Computed values

[HSE06 on r2SCAN geometries] In-Ga-Zn oxide (amorphous, 2:1:1 metal atomic ratio), O atom (bonded to 1 In, 1 Ga and 2 Zn; 2.70 Å from the defect) at interstitial H (charge -1; as a hydroxyl; nearest metals Ga at 2.3 Å, Ga at 2.4 Å, Zn at 2.6 Å, Zn at 2.6 Å and Zn at 2.6 Å) (remark: such values missed their lab check; a learned potential made the glass; it may ionize in a larger cell; metals trap two of the electrons, and in HSE06 such forms are almost never as stable as charge +1; the sign means little, as η is near 1): quadrupole coupling C_Q of ¹⁷O = 4.01 MHz
[HSE06 on r2SCAN geometries] In-Ga-Zn oxide (amorphous, 1:2:1 metal atomic ratio), O atom (neighbours Ga at 1.84 Å (which has 4 O), Ga at 1.89 Å (4 O), In at 2.17 Å (5 O); 2.66 Å from the defect) at an O vacancy (charge 0; the missing O was bonded to 3 Ga; nearest metals Ga at 1.6 Å, Ga at 1.6 Å, Ga at 2.4 Å, Ga at 3.2 Å and Zn at 3.4 Å) (remark: such values missed their lab check; a learned potential made the glass): quadrupole coupling C_Q of ¹⁷O = 6.46 MHz, field-gradient asymmetry η = 0.36
[HSE06 on r2SCAN geometries] amorphous In-Ga-Zn oxide (In:Ga:Zn = 1:1:2), O atom (bonded to 3 In and 1 Ga; 3.81 Å from the defect) at interstitial H (charge -1; as H on metal; nearest metals Zn at 1.7 Å, In at 1.9 Å, Zn at 2.7 Å, Ga at 2.9 Å and Zn at 3.4 Å) (remark: such values missed their lab check; a learned potential made the glass; usually not the lowest form at this charge; includes a lasting rearrangement of the glass; the sign means little, as η is near 1): quadrupole coupling C_Q of ¹⁷O = 1.61 MHz
[r2SCAN with semicore states] In-Zn-O in the amorphous phase (In:Zn at. ratio 1:3), O atom (bonded to 4 Zn at 1.94 to 2.28 Å), defect-free, melt-quenched sample 4 (remark: such values missed their lab check; a learned potential made the glass): quadrupole coupling C_Q of ¹⁷O = 3.47 MHz
[r2SCAN] In-Zn-O in the amorphous phase (In:Zn at. ratio 1:1), O atom (bonded to 2 In and 2 Zn; 2.87 Å from the defect) at an O vacancy holding one H (charge -1; as H on metal; the missing O was bonded to 2 In and 1 Zn; nearest metals In at 1.9 Å, Zn at 2.1 Å, In at 2.2 Å, In at 3.2 Å and Zn at 3.6 Å) (remark: such values missed their lab check; a learned potential made the glass; the structure isn't a minimum in HSE06; it may ionize in a larger cell; metals trap two of the electrons, and in HSE06 such forms are almost never as stable as charge +1): quadrupole coupling C_Q of ¹⁷O = 1.37 MHz, field-gradient asymmetry η = 0.82
[r2SCAN] amorphous In-Ga-Zn oxide (In:Ga:Zn = 2:2:1), O atom (bonded to 2 In and 2 Ga at 1.90 to 2.33 Å), defect-free, quenched sample 1 (remark: such values missed their lab check; a learned potential made the glass): quadrupole coupling C_Q of ¹⁷O = -1.82 MHz, field-gradient asymmetry η = 0.43
[HSE06 on r2SCAN geometries] In-Ga-Zn oxide (amorphous, 4:2:3 metal atomic ratio), O atom (bonded to 2 In, 1 Ga and 1 Zn; 3.04 Å from the defect) at an O vacancy holding one H (charge +1; as H on metal; the missing O was bonded to 3 In; nearest metals In at 2.0 Å, In at 2.5 Å, Zn at 2.8 Å, In at 2.9 Å and In at 3.3 Å) (remark: such values missed their lab check; a learned potential made the glass): quadrupole coupling C_Q of ¹⁷O = 2.87 MHz
[LAK on r2SCAN geometries] amorphous form of InGaZnO₄, O atom (bonded to 1 In and 2 Ga; 3.76 Å from the defect) at an O vacancy holding one H (charge -1; as H on metal; the missing O was bonded to 3 In and 1 Zn; nearest metals Zn at 1.6 Å, In at 1.9 Å, In at 2.4 Å, In at 2.4 Å and Ga at 3.5 Å) (remark: such values missed their lab check; a learned potential made the glass; metals trap two of the electrons, and in HSE06 such forms are almost never as stable as charge +1): quadrupole coupling C_Q of ¹⁷O = 3.67 MHz
[HSE06 on r2SCAN geometries] amorphous In-Ga-Zn oxide (In:Ga:Zn = 10:1:1), O atom (bonded to 3 In and 1 Ga; 2.87 Å from the defect) at an O vacancy holding one H (charge +1; as H on metal; the missing O was bonded to 2 In and 1 Ga; nearest metals Ga at 2.0 Å, In at 2.4 Å, In at 2.7 Å, In at 3.1 Å and In at 3.3 Å) (remark: such values missed their lab check; a learned potential made the glass): quadrupole coupling C_Q of ¹⁷O = -2.43 MHz
[HSE06 on r2SCAN geometries] amorphous In-Zn oxide (In:Zn = 5:1), O atom (bonded to 3 In; 2.78 Å from the defect) at an O vacancy holding one H (charge +1; as H on metal; the missing O was bonded to 4 In; nearest metals In at 2.0 Å, In at 2.2 Å, In at 2.8 Å, In at 3.0 Å and In at 3.6 Å) (remark: such values missed their lab check; a learned potential made the glass; the sign means little, as η is near 1): quadrupole coupling C_Q of ¹⁷O = 4.98 MHz
[r2SCAN with semicore states] amorphous In-Ga-Zn oxide (In:Ga:Zn = 5:1:3), O atom (bonded to 3 In at 1.99 to 2.11 Å), defect-free, quenched sample 4 (remark: such values missed their lab check; a learned potential made the glass): quadrupole coupling C_Q of ¹⁷O = -3.99 MHz
[LAK on r2SCAN geometries] In-Ga-Zn oxide (amorphous, 5:1:6 metal atomic ratio), O atom (bonded to 2 In and 2 Zn; 3.49 Å from the defect) at interstitial H (charge +1; as a hydroxyl; nearest metals Zn at 2.2 Å, Zn at 2.3 Å, Zn at 2.4 Å, In at 2.8 Å and In at 2.9 Å) (remark: such values missed their lab check; a learned potential made the glass): quadrupole coupling C_Q of ¹⁷O = -2.49 MHz
[r2SCAN with semicore states] In-Ga-Zn oxide (amorphous, 3:1:1 metal atomic ratio), O atom (bonded to 3 In and 1 Zn at 1.97 to 2.51 Å), defect-free, melt-quenched sample 1 (remark: such values missed their lab check; a learned potential made the glass; the sign means little, as η is near 1): quadrupole coupling C_Q of ¹⁷O = 2.42 MHz
[HSE06 on r2SCAN geometries] In-Ga-O in the amorphous phase (In:Ga at. ratio 3:1), O atom (bonded to 2 In and 1 Ga; 3.63 Å from the defect) at interstitial H (charge +1; as a hydroxyl; nearest metals In at 2.5 Å, In at 2.7 Å, In at 2.7 Å, In at 2.9 Å and In at 3.0 Å) (remark: such values missed their lab check; a learned potential made the glass; includes a lasting rearrangement of the glass): quadrupole coupling C_Q of ¹⁷O = 5.59 MHz
[HSE06 on r2SCAN geometries] In-Ga-Zn oxide (amorphous, 2:3:1 metal atomic ratio), O atom (of a hydroxyl; neighbours Ga at 1.91 Å (which has 4 O), Ga at 1.98 Å (5 O), In at 2.50 Å (6 O); H at 0.983 Å; 0.98 Å from the defect) at interstitial H (charge +1; as a hydroxyl; nearest metals Ga at 2.4 Å, Ga at 2.5 Å, Ga at 2.8 Å, Ga at 2.8 Å and In at 3.2 Å) (remark: such values missed their lab check; a learned potential made the glass; the sign means little, as η is near 1): quadrupole coupling C_Q of ¹⁷O = -5.11 MHz, field-gradient asymmetry η = 0.97
[r2SCAN] amorphous form of Ga₂O₃, O atom (bonded to 3 Ga; 2.24 Å from the defect) at an O vacancy (charge 0; the missing O was bonded to 3 Ga; nearest metals Ga at 1.1 Å, Ga at 1.7 Å, Ga at 2.6 Å, Ga at 3.1 Å and Ga at 3.5 Å) (remark: such values missed their lab check; a learned potential made the glass): quadrupole coupling C_Q of ¹⁷O = 6.41 MHz, field-gradient asymmetry η = 0.59
[HSE06 on r2SCAN geometries] In-Ga-Zn oxide (amorphous, 1:1:4 metal atomic ratio), O atom (bonded to 1 Ga and 3 Zn; 3.93 Å from the defect) at interstitial H (charge +1; as a hydroxyl; nearest metals In at 2.5 Å, Zn at 2.5 Å, Zn at 2.5 Å, Zn at 2.7 Å and In at 2.8 Å) (remark: such values missed their lab check; a learned potential made the glass; includes a lasting rearrangement of the glass): quadrupole coupling C_Q of ¹⁷O = -2.67 MHz
[LAK on r2SCAN geometries] amorphous In-Ga-Zn oxide (In:Ga:Zn = 2:1:2), O atom (bonded to 2 In, 1 Ga and 1 Zn; 3.57 Å from the defect) at interstitial H (charge +1; as a hydroxyl; nearest metals Zn at 2.4 Å, In at 2.5 Å, Ga at 2.5 Å, Ga at 2.5 Å and Zn at 2.6 Å) (remark: such values missed their lab check; a learned potential made the glass; the sign means little, as η is near 1): quadrupole coupling C_Q of ¹⁷O = 2.12 MHz
[HSE06 on r2SCAN geometries] In-Ga-O in the amorphous phase (In:Ga at. ratio 1:1), O atom (bonded to 2 In and 1 Ga; 3.69 Å from the defect) at an O vacancy (charge +2; the missing O was bonded to 1 In and 2 Ga; nearest metals Ga at 2.3 Å, Ga at 2.3 Å, Ga at 2.6 Å, Ga at 2.8 Å and In at 3.1 Å) (remark: such values missed their lab check; a learned potential made the glass): quadrupole coupling C_Q of ¹⁷O = 4.35 MHz
[LAK on r2SCAN geometries] In-Zn-O in the amorphous phase (In:Zn at. ratio 1:2), O atom (bonded to 2 In and 2 Zn; 3.91 Å from the defect) at an O vacancy (charge 0; the missing O was bonded to 1 In and 3 Zn; nearest metals In at 1.3 Å, Zn at 1.7 Å, Zn at 2.4 Å, Zn at 2.6 Å and Zn at 3.5 Å) (remark: such values missed their lab check; a learned potential made the glass): quadrupole coupling C_Q of ¹⁷O = 3.37 MHz
[HSE06 on r2SCAN geometries] In-Ga-O in the amorphous phase (In:Ga at. ratio 1:5), O atom (bonded to 3 Ga at 1.83 to 1.97 Å), defect-free, melt-quenched sample 1 (remark: such values missed their lab check; a learned potential made the glass): quadrupole coupling C_Q of ¹⁷O = 5.66 MHz
[r2SCAN] In-Ga-Zn oxide (amorphous, 1:4:1 metal atomic ratio), O atom (bonded to 1 In and 2 Ga; 1.71 Å from the defect) at an O vacancy holding two H (charge +2; as one H on metal and a hydroxyl; the missing O was bonded to 3 Ga; nearest metals Ga at 1.8 Å, Ga at 2.4 Å, Ga at 2.8 Å, Ga at 2.9 Å and Ga at 3.1 Å) (remark: such values missed their lab check; a learned potential made the glass): quadrupole coupling C_Q of ¹⁷O = -5.62 MHz, field-gradient asymmetry η = 0.65
[LAK on r2SCAN geometries] In-Zn-O in the amorphous phase (In:Zn at. ratio 1:5), O atom (bonded to 2 In and 2 Zn; 3.68 Å from the defect) at an O vacancy (charge 0; the missing O was bonded to 1 In and 3 Zn; nearest metals Zn at 1.7 Å, Zn at 1.8 Å, Zn at 2.1 Å, In at 2.2 Å and Zn at 2.9 Å) (remark: such values missed their lab check; a learned potential made the glass; it may ionize in a larger cell): quadrupole coupling C_Q of ¹⁷O = -2.97 MHz
[r2SCAN] In-Ga-Zn oxide (amorphous, 1:3:6 metal atomic ratio), O atom (bonded to 3 Zn; 3.04 Å from the defect) at an O vacancy (charge +2; the missing O was bonded to 2 Ga and 2 Zn; nearest metals Zn at 2.4 Å, Ga at 2.4 Å, Zn at 2.5 Å, Ga at 3.0 Å and Zn at 3.1 Å) (remark: such values missed their lab check; a learned potential made the glass): quadrupole coupling C_Q of ¹⁷O = 5.04 MHz, field-gradient asymmetry η = 0.13